- Pd at the Ru(0001)/TiN(111) coincidence interface with Ti-terminated TiN, one solute atom per 1.01 nm², matched at 16:13 surface cells, rotated by 13.9°, TiN strained by 0.3% and 0.3%: r²SCAN (remark: not checked against measurements; an idealized interface, with no sites tried inside the TiN; the conductor would break within itself first) free-surface segregation energy from a substitutional site in bulk Ru (negative if bound) (solute on the TiN fracture surface) -1.31 eV